DFT results

r2SCAN+D3(BJ) predicts that Ne [Im-3m] (+3% biaxial strain in the (001) plane, other dimensions held) has a mean in-plane stress, positive in tension of 0.182 GPa. DFT (r2SCAN) gives inverse Heusler Mn2CoGe [F-43m, no. 216] (-0.75% biaxial strain in the (001) plane) (remark: doubtful: the run may have ended in a false, metastable or unconverged electronic or spin state) a mean in-plane stress, positive in tension of -0.018 GPa. DFT (r2SCAN) gives cubic CaInF6 [Fm-3m, no. 225] (+3% biaxial strain in the (001) plane, other dimensions held) a mean in-plane stress, positive in tension of 3.535 GPa. DFT (r2SCAN) predicts that tetragonal FeCo2Ni [I-4m2, no. 119] (+0.8% biaxial strain in the (001) plane) has a mean in-plane stress, positive in tension of 0.865 GPa. DFT (r2SCAN) predicts that orthorhombic Zn7Cu [Fmmm, no. 69] (-3% biaxial strain in the (010) plane) has a mean in-plane stress, positive in tension of -5.132 GPa. DFT-PBEsol predicts that orthorhombic Nb3SnC [Cmcm, no. 63] (+3% biaxial strain in the (100) plane) has a mean in-plane stress, positive in tension of 5.769 GPa. DFT-PBEsol predicts that PtCo3 [Pm-3m] (-0.8% biaxial strain in the (110) plane) has a mean in-plane stress, positive in tension of -3.980 GPa. DFT-PBEsol predicts that orthorhombic PdSn4 [Ccce, no. 68] (+1% biaxial strain in the (001) plane) has a mean in-plane stress, positive in tension of 1.053 GPa. DFT (r2SCAN) predicts that cubic CrMn2Co [Fm-3m, no. 225] (+2.4% biaxial strain in the (110) plane) has a mean in-plane stress, positive in tension of 2.334 GPa. DFT-PBEsol gives rhombohedral ordered Sn0.1875Ge0.75Si0.0625 [R3m, no. 160] (-1.6% biaxial strain in the (0001) plane) a mean in-plane stress, positive in tension of -2.342 GPa. DFT (r2SCAN) gives tetragonal Sc5InN6 [P4/mmm, no. 123] (-2% biaxial strain in the (001) plane) a mean in-plane stress, positive in tension of -9.841 GPa. mBEEF predicts that trigonal HgAsSb [P3m1, no. 156] (+1% biaxial strain in the (0001) plane) has a mean in-plane stress, positive in tension of 0.249 GPa. DFT (r2SCAN) predicts that tetragonal ordered HfGe0.5Si0.5O4 [I-4, no. 82] (+1.5% biaxial strain in the (001) plane) has a mean in-plane stress, positive in tension of 7.426 GPa. DFT-PBEsol predicts that tetragonal Y2Pt2In [P4/mbm, no. 127] (+1.5% biaxial strain in the (001) plane) has a mean in-plane stress, positive in tension of 2.306 GPa. DFT (r2SCAN) predicts that monoclinic Na3TaF8 [C2/c, no. 15] (+2% biaxial strain in the (100) plane, other dimensions held) has a mean in-plane stress, positive in tension of 1.935 GPa. DFT (r2SCAN) predicts that orthorhombic TiMo2TaSi4 [Pmm2, no. 25] (+1.2% biaxial strain in the (100) plane) has a mean in-plane stress, positive in tension of 3.219 GPa. r2SCAN+rVV10 predicts that FePt3 [I4/mmm] (+1.5% biaxial strain in the (001) plane, other dimensions held) has a mean in-plane stress, positive in tension of 7.541 GPa. hybrid DFT (HSE06) predicts that orthorhombic Ba2ZnAl [Imm2, no. 44] (-2.25% biaxial strain in the (100) plane, other dimensions held) has a mean in-plane stress, positive in tension of -1.582 GPa. DFT (r2SCAN) gives cubic Cr3Ge [Fm-3m, no. 225] (+0.5% biaxial strain in the (111) plane) a mean in-plane stress, positive in tension of 1.140 GPa. DFT-PBEsol gives Sc5CoGa4 [P4/mmm] (-1% biaxial strain in the (001) plane) a mean in-plane stress, positive in tension of -0.627 GPa. DFT-PBEsol gives tetragonal CaPdBN [P4/nmm, no. 129] (+3% biaxial strain in the (110) plane) a mean in-plane stress, positive in tension of 8.100 GPa. CHGNet 0.3.0+D3(BJ) (machine-learned potential) predicts that p-chloranil (C6Cl4O2) (+3% biaxial strain in the (001) plane) (remark: doubtful: it relaxed to a cell whose proportions differ from the given one's by over 8%) has a mean in-plane stress, positive in tension of 0.236 GPa. DFT (r2SCAN) gives monoclinic Ba3IrO6 [C2/m, no. 12] (+1.2% biaxial strain in the (010) plane) a mean in-plane stress, positive in tension of 1.737 GPa. DFT (r2SCAN) predicts that cubic BaTiO3 [Pm-3m] (-2.4% biaxial strain in the (001) plane) has a mean in-plane stress, positive in tension of -9.504 GPa.